Relaxed structures from a DFT study of the etch step *AuF + *F → AuF2(g) (the Au is an adatom, and takes F from the terrace) on Au(111) with 3.4 F per nm² on its terrace

They can include metastable forms and reference structures, such as a clean host or a free molecule. Learned potentials proposed many of the starting structures, and made any amorphous part.

A slab (Au65F5), relaxed in r2SCAN+rVV10 with the first 32 atoms held:
70
Lattice="11.5975 0 0 -5.7987 10.0437 0 0 0 25" pbc="T T F"
Au 0 1.674 6
Au 2.899 1.674 6
Au 5.799 1.674 6
Au 8.698 1.674 6
Au -1.45 4.185 6
Au 1.45 4.185 6
Au 4.349 4.185 6
Au 7.248 4.185 6
Au -2.899 6.696 6
Au 0 6.696 6
Au 2.899 6.696 6
Au 5.799 6.696 6
Au -4.349 9.207 6
Au -1.45 9.207 6
Au 1.45 9.207 6
Au 4.349 9.207 6
Au 1.45 0.837 8.367
Au 4.349 0.837 8.367
Au 7.248 0.837 8.367
Au 10.148 0.837 8.367
Au 0 3.348 8.367
Au 2.899 3.348 8.367
Au 5.799 3.348 8.367
Au 8.698 3.348 8.367
Au -1.45 5.859 8.367
Au 1.45 5.859 8.367
Au 4.349 5.859 8.367
Au 7.248 5.859 8.367
Au -2.899 8.37 8.367
Au 0 8.37 8.367
Au 2.899 8.37 8.367
Au 5.799 8.37 8.367
Au 8.715 0.01 10.71
Au 11.584 0.009 10.72
Au -1.452 2.516 10.698
Au 1.449 2.508 10.742
Au 4.355 2.5 10.739
Au 7.251 2.493 10.717
Au -2.89 5.044 10.708
Au -0.002 5.019 10.69
Au 2.905 5.012 10.708
Au 5.803 5.013 10.71
Au -4.342 7.537 10.74
Au -1.45 7.539 10.743
Au 1.452 7.525 10.687
Au 4.339 7.52 10.749
Au -2.887 10.038 10.734
Au -0.004 10.04 10.711
Au 4.359 4.057 13.03
Au 5.97 6.722 13.046
Au -1.3 9.179 13.043
Au 1.494 9.213 13.049
Au -4.504 9.342 13.021
Au 2.767 1.718 13.075
Au 5.965 1.71 13.113
Au 8.702 1.728 13.089
Au -0.013 1.792 13.103
Au -1.433 4.167 13.105
Au 1.436 4.195 13.105
Au 7.282 4.172 13.076
Au -2.842 6.523 13.127
Au -0.035 6.691 13.08
Au 2.826 6.683 13.065
Au 4.294 9.019 13.083
F -3.045 8.41 14.471
F 10.185 0.59 14.636
F 4.305 1.019 14.572
F 4.729 5.661 14.592
Au 1.388 5.881 15.187
F 1.373 5.894 17.125

A slab (Au65F5), relaxed in r2SCAN+rVV10 with the first 32 atoms held:
70
Lattice="11.5975 0 0 -5.7987 10.0437 0 0 0 25" pbc="T T F"
Au 0 1.674 6
Au 2.899 1.674 6
Au 5.799 1.674 6
Au 8.698 1.674 6
Au -1.45 4.185 6
Au 1.45 4.185 6
Au 4.349 4.185 6
Au 7.248 4.185 6
Au -2.899 6.696 6
Au 0 6.696 6
Au 2.899 6.696 6
Au 5.799 6.696 6
Au -4.349 9.207 6
Au -1.45 9.207 6
Au 1.45 9.207 6
Au 4.349 9.207 6
Au 1.45 0.837 8.367
Au 4.349 0.837 8.367
Au 7.248 0.837 8.367
Au 10.148 0.837 8.367
Au 0 3.348 8.367
Au 2.899 3.348 8.367
Au 5.799 3.348 8.367
Au 8.698 3.348 8.367
Au -1.45 5.859 8.367
Au 1.45 5.859 8.367
Au 4.349 5.859 8.367
Au 7.248 5.859 8.367
Au -2.899 8.37 8.367
Au 0 8.37 8.367
Au 2.899 8.37 8.367
Au 5.799 8.37 8.367
Au 0.001 0 10.721
Au 2.913 0.005 10.732
Au 1.457 2.518 10.733
Au 4.351 2.483 10.736
Au 7.241 2.517 10.73
Au 10.138 2.511 10.688
Au -2.896 5.023 10.718
Au -0.002 5.027 10.69
Au 2.906 5.025 10.727
Au 5.805 5.021 10.724
Au -4.349 7.533 10.708
Au -1.445 7.532 10.742
Au 1.457 7.533 10.694
Au 4.351 7.529 10.746
Au 0.008 10.04 10.7
Au 2.913 10.036 10.721
Au 4.37 3.989 13.015
Au 5.903 6.71 12.972
Au -4.21 9.277 13.02
Au 5.955 1.627 13.104
Au -0.074 1.692 13.085
Au 8.749 1.686 13.14
Au 2.697 1.769 13.121
Au 7.286 4.06 13.079
Au -1.424 4.166 13.069
Au 1.418 4.207 13.096
Au -2.781 6.737 13.072
Au -0.004 6.687 13.11
Au 2.855 6.78 13.062
Au -1.354 9.132 13.092
Au 1.448 9.213 13.112
Au 4.232 9.284 13.096
F 4.575 5.632 14.5
F 4.215 0.913 14.567
F 7.704 5.614 14.649
F 5.865 8.682 14.563
Au 1.449 5.895 15.186
F 1.559 5.764 17.116

A slab (Au65F5), relaxed in r2SCAN+rVV10 with the first 32 atoms held:
70
Lattice="11.5975 0 0 -5.7987 10.0437 0 0 0 25" pbc="T T F"
Au 0 1.674 6
Au 2.899 1.674 6
Au 5.799 1.674 6
Au 8.698 1.674 6
Au -1.45 4.185 6
Au 1.45 4.185 6
Au 4.349 4.185 6
Au 7.248 4.185 6
Au -2.899 6.696 6
Au 0 6.696 6
Au 2.899 6.696 6
Au 5.799 6.696 6
Au -4.349 9.207 6
Au -1.45 9.207 6
Au 1.45 9.207 6
Au 4.349 9.207 6
Au 1.45 0.837 8.367
Au 4.349 0.837 8.367
Au 7.248 0.837 8.367
Au 10.148 0.837 8.367
Au 0 3.348 8.367
Au 2.899 3.348 8.367
Au 5.799 3.348 8.367
Au 8.698 3.348 8.367
Au -1.45 5.859 8.367
Au 1.45 5.859 8.367
Au 4.349 5.859 8.367
Au 7.248 5.859 8.367
Au -2.899 8.37 8.367
Au 0 8.37 8.367
Au 2.899 8.37 8.367
Au 5.799 8.37 8.367
Au 2.905 0.003 10.727
Au 5.787 0.002 10.715
Au 11.591 -0.001 10.749
Au 1.433 2.52 10.735
Au 4.345 2.502 10.745
Au 7.226 2.508 10.707
Au 10.142 2.516 10.716
Au -0.025 5.024 10.69
Au 2.894 5.022 10.696
Au 5.79 5.004 10.727
Au 8.693 4.999 10.732
Au -1.447 7.541 10.727
Au 1.436 7.525 10.687
Au 4.346 7.534 10.745
Au 7.238 7.525 10.695
Au 2.905 10.025 10.707
Au 5.853 1.566 13.036
Au 8.651 1.67 13.042
Au 4.143 4.25 13.047
Au 5.796 6.539 13.031
Au -4.224 9.216 13.016
Au -0.075 1.502 13.078
Au 2.727 1.792 13.063
Au -1.505 4.24 13.101
Au 1.341 4.205 13.055
Au 7.349 4.188 13.111
Au -2.944 6.687 13.084
Au -0.047 6.676 13.114
Au 2.891 6.76 13.073
Au -1.422 9.043 13.123
Au 1.391 9.159 13.093
Au 4.148 9.251 13.125
F 5.648 3.401 14.517
F 5.788 8.338 14.497
F 4.015 0.76 14.554
F -0.638 2.858 14.725
Au 1.468 5.845 15.162
F 1.701 5.956 17.084

A slab (Au64F3), relaxed in r2SCAN+rVV10 with the first 32 atoms held:
67
Lattice="11.5975 0 0 -5.7987 10.0437 0 0 0 25" pbc="T T F"
Au 0 1.674 6
Au 2.899 1.674 6
Au 5.799 1.674 6
Au 8.698 1.674 6
Au -1.45 4.185 6
Au 1.45 4.185 6
Au 4.349 4.185 6
Au 7.248 4.185 6
Au -2.899 6.696 6
Au 0 6.696 6
Au 2.899 6.696 6
Au 5.799 6.696 6
Au -4.349 9.207 6
Au -1.45 9.207 6
Au 1.45 9.207 6
Au 4.349 9.207 6
Au 1.45 0.837 8.367
Au 4.349 0.837 8.367
Au 7.248 0.837 8.367
Au 10.148 0.837 8.367
Au 0 3.348 8.367
Au 2.899 3.348 8.367
Au 5.799 3.348 8.367
Au 8.698 3.348 8.367
Au -1.45 5.859 8.367
Au 1.45 5.859 8.367
Au 4.349 5.859 8.367
Au 7.248 5.859 8.367
Au -2.899 8.37 8.367
Au 0 8.37 8.367
Au 2.899 8.37 8.367
Au 5.799 8.37 8.367
Au 2.916 0.017 10.739
Au 5.794 0.009 10.72
Au -1.456 2.524 10.69
Au 1.443 2.52 10.711
Au 7.236 2.508 10.72
Au -0.019 5.031 10.696
Au 2.887 5.022 10.711
Au 5.791 4.996 10.739
Au 8.689 5.011 10.709
Au -1.446 7.544 10.709
Au 1.434 7.53 10.688
Au 4.349 7.538 10.731
Au 7.247 7.533 10.715
Au 2.903 10.04 10.71
Au 5.793 10.041 10.73
Au 4.355 2.506 10.777
Au 5.943 1.585 13.047
Au 5.796 6.555 13.015
Au -4.237 9.275 13.013
Au -0.086 1.692 13.093
Au 8.73 1.707 13.1
Au 2.69 1.827 13.08
Au 1.329 4.25 13.143
Au 7.424 4.223 13.108
Au 4.107 4.286 13.081
Au -2.886 6.683 13.082
Au 2.838 6.757 13.091
Au -1.4 9.028 13.109
Au 1.434 9.158 13.099
Au 4.219 9.28 13.092
Au -1.421 4.199 13.151
Au 0 6.658 13.15
F 4.152 0.843 14.495
F 5.684 3.495 14.491
F 5.85 8.329 14.524

A slab (Au65F5), relaxed in r2SCAN+rVV10 with the first 32 atoms held:
70
Lattice="11.5975 0 0 -5.7987 10.0437 0 0 0 25" pbc="T T F"
Au 0 1.674 6
Au 2.899 1.674 6
Au 5.799 1.674 6
Au 8.698 1.674 6
Au -1.45 4.185 6
Au 1.45 4.185 6
Au 4.349 4.185 6
Au 7.248 4.185 6
Au -2.899 6.696 6
Au 0 6.696 6
Au 2.899 6.696 6
Au 5.799 6.696 6
Au -4.349 9.207 6
Au -1.45 9.207 6
Au 1.45 9.207 6
Au 4.349 9.207 6
Au 1.45 0.837 8.367
Au 4.349 0.837 8.367
Au 7.248 0.837 8.367
Au 10.148 0.837 8.367
Au 0 3.348 8.367
Au 2.899 3.348 8.367
Au 5.799 3.348 8.367
Au 8.698 3.348 8.367
Au -1.45 5.859 8.367
Au 1.45 5.859 8.367
Au 4.349 5.859 8.367
Au 7.248 5.859 8.367
Au -2.899 8.37 8.367
Au 0 8.37 8.367
Au 2.899 8.37 8.367
Au 5.799 8.37 8.367
Au 1.428 2.514 10.702
Au 4.346 2.513 10.713
Au 7.249 2.501 10.715
Au 10.144 2.491 10.689
Au -0.005 5.014 10.716
Au 2.886 5.019 10.703
Au 5.803 5.01 10.73
Au 8.694 5.014 10.74
Au -1.446 7.53 10.739
Au 1.432 7.534 10.727
Au 4.355 7.535 10.704
Au -5.784 10.037 10.724
Au -2.906 10.027 10.704
Au -0.006 10.026 10.74
Au 2.89 10.035 10.704
Au -4.342 7.531 10.753
Au 5.8 1.543 13.033
Au 4.245 4.179 13.008
Au 2.855 6.748 13.028
Au 5.813 6.694 13.031
Au -1.612 9.29 13.035
Au 2.836 1.687 13.061
Au 8.722 1.674 13.106
Au -1.446 4.067 13.133
Au 1.396 4.071 13.11
Au 7.315 4.17 13.091
Au -2.841 6.532 13.072
Au 0.008 6.477 13.071
Au 4.35 9.214 13.115
Au -4.498 9.295 13.133
Au 1.605 9.266 13.101
Au -0.055 1.658 13.152
F -0.065 8.305 14.452
F 5.855 3.192 14.623
F -3.285 8.069 14.632
F 5.33 6.486 15.332
Au 3.604 5.526 15.38
F 1.888 4.575 15.481

A slab (Au65F5), relaxed in r2SCAN+rVV10 with the first 32 atoms held:
70
Lattice="11.5975 0 0 -5.7987 10.0437 0 0 0 25" pbc="T T F"
Au 0 1.674 6
Au 2.899 1.674 6
Au 5.799 1.674 6
Au 8.698 1.674 6
Au -1.45 4.185 6
Au 1.45 4.185 6
Au 4.349 4.185 6
Au 7.248 4.185 6
Au -2.899 6.696 6
Au 0 6.696 6
Au 2.899 6.696 6
Au 5.799 6.696 6
Au -4.349 9.207 6
Au -1.45 9.207 6
Au 1.45 9.207 6
Au 4.349 9.207 6
Au 1.45 0.837 8.367
Au 4.349 0.837 8.367
Au 7.248 0.837 8.367
Au 10.148 0.837 8.367
Au 0 3.348 8.367
Au 2.899 3.348 8.367
Au 5.799 3.348 8.367
Au 8.698 3.348 8.367
Au -1.45 5.859 8.367
Au 1.45 5.859 8.367
Au 4.349 5.859 8.367
Au 7.248 5.859 8.367
Au -2.899 8.37 8.367
Au 0 8.37 8.367
Au 2.899 8.37 8.367
Au 5.799 8.37 8.367
Au 0.01 0.013 10.718
Au 2.889 0 10.741
Au 8.691 -0.001 10.713
Au -1.44 2.512 10.718
Au 1.445 2.503 10.725
Au 4.359 2.519 10.727
Au 7.242 2.524 10.715
Au -0.007 5.024 10.691
Au 2.905 5.025 10.721
Au 5.801 5.018 10.72
Au 8.688 5.016 10.717
Au -1.447 7.533 10.713
Au 1.441 7.537 10.726
Au 4.343 7.536 10.71
Au 7.239 7.544 10.701
Au 0 10.034 10.738
Au 5.858 1.519 13.041
Au 3.047 1.803 13.043
Au 1.424 4.13 13.035
Au -0.031 6.639 13.009
Au -0.147 1.736 13.1
Au 8.674 1.721 13.09
Au -1.502 4.197 13.096
Au 4.253 4.338 13.094
Au 7.31 4.263 13.095
Au -2.902 6.694 13.092
Au 5.793 6.679 13.1
Au 2.933 6.785 13.07
Au -4.418 9.064 13.103
Au -1.637 9.244 13.068
Au 4.405 9.235 13.094
Au 1.638 9.253 13.105
F 1.507 0.948 14.526
F 5.717 3.259 14.559
F -0.035 8.596 14.561
Au 0.76 5.405 15.399
F 2.478 6.373 15.393
F -0.95 4.439 15.481

A slab (Au65F5), relaxed in r2SCAN+rVV10 with the first 32 atoms held:
70
Lattice="11.5975 0 0 -5.7987 10.0437 0 0 0 25" pbc="T T F"
Au 0 1.674 6
Au 2.899 1.674 6
Au 5.799 1.674 6
Au 8.698 1.674 6
Au -1.45 4.185 6
Au 1.45 4.185 6
Au 4.349 4.185 6
Au 7.248 4.185 6
Au -2.899 6.696 6
Au 0 6.696 6
Au 2.899 6.696 6
Au 5.799 6.696 6
Au -4.349 9.207 6
Au -1.45 9.207 6
Au 1.45 9.207 6
Au 4.349 9.207 6
Au 1.45 0.837 8.367
Au 4.349 0.837 8.367
Au 7.248 0.837 8.367
Au 10.148 0.837 8.367
Au 0 3.348 8.367
Au 2.899 3.348 8.367
Au 5.799 3.348 8.367
Au 8.698 3.348 8.367
Au -1.45 5.859 8.367
Au 1.45 5.859 8.367
Au 4.349 5.859 8.367
Au 7.248 5.859 8.367
Au -2.899 8.37 8.367
Au 0 8.37 8.367
Au 2.899 8.37 8.367
Au 5.799 8.37 8.367
Au 11.579 0.006 10.718
Au 1.419 2.505 10.712
Au 4.345 2.506 10.715
Au 7.24 2.494 10.725
Au 10.129 2.496 10.722
Au -2.901 5.026 10.687
Au -0.001 5.032 10.727
Au 2.886 4.996 10.683
Au 5.785 5.018 10.704
Au -1.442 7.541 10.733
Au 1.447 7.53 10.722
Au 4.351 7.524 10.719
Au 7.236 7.528 10.712
Au -2.899 10.036 10.708
Au 8.695 0.007 10.758
Au 0.004 10.034 10.76
Au 2.865 6.611 13.039
Au 1.528 9.057 13.032
Au 0.068 1.712 13.096
Au 2.83 1.699 13.109
Au 5.618 1.754 13.083
Au 8.671 1.831 13.056
Au 1.415 4.139 13.099
Au -1.499 4.193 13.088
Au 4.336 4.186 13.075
Au 7.231 4.217 13.076
Au -0.034 6.526 13.108
Au 5.873 6.645 13.107
Au -2.909 6.684 13.071
Au 4.381 9 13.065
Au -4.406 9.192 13.083
Au -1.634 9.289 13.07
F 7.072 0.746 14.498
F 10.153 0.67 14.545
F -0.339 8.236 14.577
F 1.889 4.435 15.499
Au 3.577 5.442 15.456
F 5.267 6.45 15.48
